BaAuScS3 (#11) by r2SCAN -> quadrupole coupling size (Au) 279 MHz, highest NQR line (Au) 140 MHz
Hf3Au2Al (Fd-3m) by r2SCAN -> quadrupole coupling size (Au) 193 MHz, highest NQR line (Au) 96.5 MHz
CuAuIn2Se4 (#121) by r2SCAN+rVV10 -> quadrupole coupling size (Au) 17.1 MHz, highest NQR line (Au) 8.54 MHz
LaIr (#194) by r2SCAN -> quadrupole coupling size (Ir) 876 MHz, highest NQR line (Ir) 438 MHz
Ca2AuN (R-3m) by r2SCAN -> quadrupole coupling size (Au) 213 MHz, highest NQR line (Au) 106 MHz
Y5Au2In (#140) by r2SCAN -> quadrupole coupling size (In) 109 MHz, highest NQR line (In) 18.1 MHz
NiAuZn3 (#11) by r2SCAN -> quadrupole coupling size (Au) 61.7 MHz, highest NQR line (Au) 32.2 MHz
CaAu2P4 (#70) by r2SCAN -> quadrupole coupling size (Au) 1009 MHz, highest NQR line (Au) 508 MHz
Ni2IrTe6 (#162) by r2SCAN+rVV10 -> quadrupole coupling size (Ir) 173 MHz, highest NQR line (Ir) 86.3 MHz
Ba8RhAg2Au (#10) by r2SCAN -> quadrupole coupling size (Au) 98.5 MHz, highest NQR line (Au) 55.2 MHz
LaIrGeSi2 (I4mm) by r2SCAN -> quadrupole coupling size (Ir) 131 MHz, highest NQR line (Ir) 65.5 MHz
MgRh14Ir (P4/mmm) by r2SCAN -> quadrupole coupling size (Ir) 40.3 MHz, highest NQR line (Ir) 20.2 MHz
RbEu2Cl6 (#162) by r2SCAN+rVV10 -> quadrupole coupling size (Cl) 4.93 MHz, highest NQR line (Cl) 2.50 MHz
ThAu2Ge2 (#139) by r2SCAN -> quadrupole coupling size (Au) 171 MHz, highest NQR line (Au) 85.5 MHz
Mg2AuAl3 (#194) by r2SCAN -> quadrupole coupling size (Au) 197 MHz, highest NQR line (Au) 98.7 MHz
Ca2IrC (#123) by r2SCAN -> quadrupole coupling size (Ir) 1751 MHz, highest NQR line (Ir) 876 MHz